Simulation summary

LAK on r2SCAN geometries gives a Ga atom (bonded to 4 O; 2.89 Å from the defect) at interstitial H (charge -1; as H on metal; nearest metals Zn at 1.7 Å, In at 2.0 Å, Ga at 2.9 Å, Zn at 2.9 Å and Zn at 3.2 Å) in amorphous In-Ga-Zn oxide (In:Ga:Zn = 3:1:2) (remark: such values missed their lab check; a learned potential made the glass; usually not the lowest form at this charge; the sign means little, as η is near 1) a C_Q (e²qQ/h) of ⁷¹Ga of -9.1 MHz. HSE06-D3//r2SCAN+rVV10 predicts that Si(OEt)4 adsorbed on Si(111), with one CH3 on each top Si atom (coverage 0.87 per nm², intact) (remark: not checked against measurements) has a ΔE_ads (negative means binding) of -0.62 eV. RPBE on rescaled r2SCAN geometries gives an unsupported (110) film with a thickness of 0.7 nm, made of Ta (Im-3m) (thickness: 3 atomic layers, top-side adsorbate: ordered O at 6.5 atoms/nm², temperature: 300 K, transport direction: [001]) (remark: not checked against measurements) a Sharvin conductance per unit width of 9.60 G₀/nm, a specific ballistic conductance Gb/A of 1.05 ×10¹⁵ S/m², a ballistic conductance per unit area relative to bulk of 0.603, a conductivity relative to bulk at the same constant relaxation time of 0.440 and a ballistic conductance normalised by that of the bare film for the same transport direction of 0.580. r²SCAN gives an O vacancy near the interface of Hf0.5Zr0.5O2/SiO2 on Si(001) (0.1 Å into the amorphous SiO2 from interface 2, the first interface of SiO2 with Hf0.5Zr0.5O2, total charge +2, reaction: H in the O vacancy + H on a nearby anion → the vacancy + H2) (remark: one path at one site in one model; not checked against measurements) a ΔE‡ (forward) of 0.35 eV, a backward barrier of 1.23 eV and an EFS − EIS of -0.88 eV. r²SCAN gives the polar Pca2₁ phase of HfO2 with 6.25 cat.% Al and compensating vacancies on 1.56% of O sites (uniform switching with polar-spacer interchange, (111) film, ε_biax = -2%, one quasirandom Hf30Al2O63 cell) (remark: not checked against measurements; the polar phase is strongly distorted; the saddle didn't fully converge) a polarisation switching barrier of 22.6 meV per formula unit. CCSD(T)//ωB97X-D3(BJ) gives the gas-phase ion-pair formation e⁻ + AsH2(OtBu) → AsH(OtBu)⁺ + H⁻ + e⁻ (remark: not checked against measurements) a thermodynamic threshold (T = 0 K) of 9.68 eV. PBE0-D3(BJ)//ωB97X-D3(BJ) predicts that the gas-phase electron-impact dissociative ionization e + H3PO4 → HOPO2OH⁺ + H + 2e (parent molecule: phosphoric acid) (remark: not checked against measurements) has a thermodynamic threshold (T = 0 K) of 15.31 eV. RPBE//r2SCAN+rVV10 predicts that the reaction O-Zr(NMe2)3* → O-Zr(NMe2)(NMeCH2)* + HNMe2 (hydrogen transfer between ligands; following O-H* + Zr(NMe2)4 → O-Zr(NMe2)3* + HNMe2; the grafted Zr is bonded to one O and one OH of the surface) on α-cristobalite SiO2(101) with single silanols (one OH per surface Si) at 4.9 per nm² (surface supercell of 1.63 nm²) (remark: not checked against measurements; a lower path may exist; other bonds change too) has a reverse barrier from the adsorbed products of 0.84 eV. r²SCAN gives the Al-Cl pair (Al on Cu's site and Cl on Cu's site) in Cu (Fm-3m) (108-site supercell) an Al–Cl interatomic distance (most energetically favourable geometry identified) of 5.10 Å. HSE06 on r2SCAN geometries predicts that a Zn atom (bonded to 5 O at 1.96 to 2.30 Å) in amorphous InGaZnO4 (pristine, quenched model 3) (remark: such values missed their lab check; a learned potential made the glass) has an electric quadrupole interaction constant C_Q(⁶⁷Zn) of 26.4 MHz. RPBE-D3//r2SCAN+rVV10 predicts that Hf(OiPr)4 adsorbed on bare Cu2O(111) (coverage 0.81 per nm², intact) (remark: not checked against measurements; counts from the monomer, though the vapour can be largely dimers) has a ΔE_ads (negative means binding) of -3.76 eV. PBE0-D3(BJ)//ωB97X-D3(BJ) gives the gas-phase bond fission of FeOCl2 yielding FeOCl + Cl (remark: not checked against measurements; the double hybrid and the other functionals disagree; a ground state's spin is unsure) a BDE at 0 K of 2.32 eV. ωB97M(2)//PBE0-D3(BJ) gives the gas-phase reaction Mg(NEt2)2 + H2O → Mg(NEt2)(OH) + HNEt2 (remark: not checked against measurements) a ΔH_298K for the reaction of -54.6 kJ mol⁻¹. r²SCAN predicts that O segregant at the N-terminated Rh(111)/TiN(111) coincidence interface (1.00 nm² of interface per solute atom, surface cell ratio 16:13, relative rotation 13.9°, residual TiN strain -0.4% / -0.4%) (remark: not checked against measurements; an idealized interface, with no sites tried inside the TiN; the host has moments that may be an artifact) has a free-surface segregation energy (interstitial, bulk Rh reference, solute on the Rh fracture face, negative = binding) of -3.24 eV. r2SCAN+rVV10 predicts that GaN (wurtzite), Yb content 33.3% of cation sites (σ = 0, single SQS configuration, Ga32Yb16N48) (remark: not checked against measurements) has an open-circuit longitudinal sound velocity along the c axis of 5.73 km s⁻¹. scalar-relativistic MP2 gives an isolated Br⁰–Pd⁰ atom pair (lowest-lying state found, measured from the free-atom dissociation limit) (remark: not checked against measurements) an interatomic potential energy U(r) at r = 1.1 Å of 110.2 eV, an interatomic potential energy U(r) at r = 1.2 Å of 68.08 eV, an interatomic potential energy U(r) at r = 1.3 Å of 41.98 eV, an interatomic potential energy U(r) at r = 1.4 Å of 25.56 eV, an interatomic potential energy U(r) at r = 1.5 Å of 15.07 eV and an interatomic potential energy U(r) at r = 1.6 Å of 8.345 eV. HSE predicts that interstitial H near the interface of HfO2 on Si(001) (0.9 Å into the Si from interface 1, the upper (001) face of Si against HfO2, bonded to 1 O at charge +1, bonded to 1 Si at charge -1) (remark: one site in one model; this method missed its lab check) has an isotropic part of the 29Si hyperfine tensor at the atom with the largest spin, charge state 0 of -89.4 MHz. HSE06-D3(BJ)//r2SCAN+rVV10 gives the reaction O-H* + Ru(PhEt)(Et-chd) → O-Ru(PhEt)(Et-chd·H)* (Ru(PhEt)(Et-chd) = (1-ethyl-1,4-cyclohexadiene)(ethylbenzene)ruthenium) on a-TiO2 (4.1 OH/nm²) (supercell area of 1.46 nm²) (remark: r2SCAN+rVV10 missed its lab check on barriers; a higher saddle may lie on the way; a lower path may exist; crowded by its periodic images; one patch of a glass that a learned potential made; the saddle covers only part of the step) a surface reaction barrier starting from the adsorbed state of 0.80 eV. r2SCAN+rVV10 gives a substrate-free HfO2 film with a thickness of 8 cation layers, cut parallel to the (011) plane of the polar Pca21 crystal (polar along c, each face carrying 2 × 2 F in place of 2 O per 37 Å²) (remark: not checked against measurements) an ECoN in cation layer 1 (numbered from the positive face of the polarization) of 5.6, an ECoN in cation layer 2 (numbered from the positive face of the polarization) of 6.9, an ECoN in cation layer 3 (numbered from the positive face of the polarization) of 6.5, an ECoN in cation layer 4 (numbered from the positive face of the polarization) of 6.5, an ECoN in cation layer 5 (numbered from the positive face of the polarization) of 6.5 and an ECoN in cation layer 6 (numbered from the positive face of the polarization) of 6.6. ωB97X-D3(BJ) predicts that gaseous Cu(NH2)(acac) (name: (acetylacetonato)(amido)copper) has a Cu–N separation of 1.794 Å, a Cu–O distance (center to ligand) of 1.919 Å, a minimum bond angle θ(N–Cu–O) of 132 °, a ∠(N–Cu–O)_max of 133 ° and a bond angle ∠(O–Cu–O) of 95 °. ωB97M-V//ωB97X-D3(BJ) predicts that the oxidative addition CuI(g) + H2(g) → CuH2I(g) (remark: this method missed its lab check on activation energies) has an activation enthalpy ΔH‡ at 298 K for the triplet pathway from isolated reactants of 328.5 kJ mol⁻¹. r2SCAN+rVV10 gives a (001) superlattice of perovskite SrTiO3 and CaZrO3 (1 and 1 cation planes in turn, stress-free, space group Pc) (remark: not checked against measurements) an ECN of Ca of 7.4, a largest calcium shift from the ideal position of 0.31 Å, a mean bond distance around Ti of 1.942 Å, a length of the shortest bond to any titanium atom of 1.863 Å, an ECN of Ti of 5.3 and a largest titanium shift from the ideal position of 0.19 Å. r²SCAN predicts that a Zn atom (bonded to 3 O and 1 H; to 4 O without the defect; 1.72 Å from the defect) at an O vacancy holding one H (charge -1; as H on metal; the missing O was bonded to 1 In and 3 Zn; nearest metals Zn at 2.0 Å, Zn at 2.1 Å, Zn at 2.4 Å, In at 2.5 Å and Zn at 3.1 Å) in amorphous In-Zn oxide (In:Zn = 1:3) (remark: such values missed their lab check; a learned potential made the glass; it may ionize in a larger cell; metals trap two of the electrons, and in HSE06 such forms are almost never as stable as charge +1; includes a lasting rearrangement of the glass) has an electric quadrupole interaction constant C_Q(⁶⁷Zn) of 17.6 MHz and an electric field gradient asymmetry parameter of 0.50. PBE0-D3(BJ)//ωB97X-D3(BJ) gives the gas-phase dissociative electron attachment e⁻ + RhMe(CO)4 → RhMe(CO)3⁻ + CO (remark: not checked against measurements) a thermodynamic threshold (T = 0 K) of -0.45 eV.